{"formula": "Ca₂Lu₃ScO₈", "sg": "Cm", "xc": "r²SCAN", "mean electron mass [electron masses]": 0.85}
{"formula": "C₃H₃IO₂", "sg": "Cmce", "case": "under 0.5 GPa pressure", "xc": "rVV10", "mean electron mass [electron masses]": 1.95}
{"formula": "LaAlHfO₅", "sg": "C2/c", "xc": "r²SCAN", "mean electron mass [electron masses]": 0.68}
{"formula": "ordered Hf₀.₅Ti₀.₅O₂", "sg": "Pm", "xc": "LDA", "remark": "doubtful", "mean electron mass [electron masses]": 1.99}
{"formula": "C16H12Te2", "sg": "P21/c", "xc": "r²SCAN+D3(BJ)", "remark": "doubtful", "mean electron mass [electron masses]": 6.99}
{"formula": "In₂GaAlS₄", "sg": "I-4", "xc": "r²SCAN", "mean electron mass [electron masses]": 0.41}
{"formula": "C₂H₆Hg", "sg": "P2₁/c", "case": "shear strain of +3.38% between the [001] and [010] directions", "xc": "r²SCAN+D3(BJ)", "mean electron mass [electron masses]": 0.76}
{"formula": "Ca₆MoWO₁₂", "sg": "R-3", "xc": "PBEsol", "remark": "doubtful", "mean electron mass [electron masses]": 4.33}
{"formula": "tetragonal CsAuBr3 perovskite", "sg": "I4/mmm", "case": "-0.8% biaxial strain in the (001) plane", "xc": "PBEsol", "remark": "doubtful: the gap is so narrow that the bands may be inverted", "mean electron mass [electron masses]": 0.10}
{"formula": "monoclinic benzene (C₆H₆)", "sg": "P2₁/c", "case": "under biaxial strain of -3% in the (001) plane", "xc": "r²SCAN+D3(BJ)", "mean electron mass [electron masses]": 1.50}
{"formula": "As2SSe2", "sg": "R-3m", "case": "-1.2% uniaxial strain along [11-20]", "xc": "TM", "mean electron mass [electron masses]": 0.15}
{"formula": "C₆Cl₄O₂", "sg": "P2₁/c", "case": "under biaxial strain of +1.5% in the (001) plane", "xc": "GAM", "remark": "doubtful", "mean electron mass [electron masses]": 5.33}
{"formula": "Ca₃Mg₆Sb₂NAs₃", "sg": "P31m", "xc": "sX-LDA", "mean electron mass [electron masses]": 0.16}
{"formula": "BeMg₃Se₂Te₂", "sg": "Pmm2", "xc": "PBEsol", "mean electron mass [electron masses]": 0.20}
{"formula": "CO₂", "sg": "P4₂/mnm", "case": "under 2 GPa pressure", "xc": "HSE06+D3", "mean electron mass [electron masses]": 0.72}
{"formula": "MgPb₄S₄Se", "sg": "R3m", "xc": "r²SCAN", "mean electron mass [electron masses]": 0.27}
{"formula": "CsRbH₂Cl₄", "sg": "I422", "case": "under 1.5 GPa pressure", "xc": "BEEF-vdW", "mean electron mass [electron masses]": 0.46}
{"formula": "C₁₀H₁₀O₂S₂", "sg": "C2/c", "xc": "r²SCAN+D3(BJ)", "mean electron mass [electron masses]": 2.45}
{"formula": "C₄H₃OsO₄P", "sg": "Cc", "case": "lattice fixed to that of C₄H₃FeO₄P", "xc": "rev-vdW-DF2", "mean electron mass [electron masses]": 3.15}
{"formula": "Be₄ZnSe₅", "sg": "I-4m2", "xc": "HSE06", "remark": "doubtful", "mean electron mass [electron masses]": 0.39}
{"formula": "LiTiIrSn", "sg": "F-43m", "xc": "PBEsol", "mean electron mass [electron masses]": 0.87}
{"formula": "Be₂Hg₃S₄Se", "sg": "Imm2", "xc": "MS-PBEl", "mean electron mass [electron masses]": 0.13}
{"formula": "B6As", "sg": "R-3m", "case": "+0.75% shear strain between [0001] and [11-20]", "xc": "MS2", "remark": "doubtful", "mean electron mass [electron masses]": 0.33}
{"formula": "Pb3Cd2Se5", "sg": "R-3m", "case": "+2% uniaxial strain along [11-20], other dimensions held", "xc": "PBEsol", "remark": "doubtful: the gap is so narrow that the bands may be inverted", "mean electron mass [electron masses]": 0.17}
{"formula": "ScGa3Al2N6", "sg": "C222", "xc": "r²SCAN", "mean electron mass [electron masses]": 0.30}
{"formula": "thortveitite (Sc₂Si₂O₇)", "sg": "C2/m", "case": "under 3 GPa pressure", "xc": "mBJ", "mean electron mass [electron masses]": 2.70}
{"formula": "La₄PtO₈", "sg": "Cmmm", "case": "lattice fixed to that of La₄NiO₈", "xc": "r²SCAN+rVV10", "mean electron mass [electron masses]": 0.55}
{"formula": "CsKIn₂F₆", "sg": "R3", "case": "under biaxial strain of +2.4% in the (10-10) plane", "xc": "LDA", "remark": "doubtful", "mean electron mass [electron masses]": 0.64}
{"formula": "InGaAlTe3", "sg": "Cm", "xc": "rev-vdW-DF2", "mean electron mass [electron masses]": 0.22}
{"formula": "ZrSnSe₂S₂", "sg": "P-4", "case": "under 6 GPa pressure", "xc": "LDA", "mean electron mass [electron masses]": 0.53}
{"formula": "Ga₅AlAs₂Sb₄", "sg": "C2", "xc": "r²SCAN", "mean electron mass [electron masses]": 0.04}
{"formula": "C11H12FAtN4O3", "sg": "P1", "xc": "rVV10", "remark": "doubtful: the cell isn't fully relaxed", "mean electron mass [electron masses]": 1.92}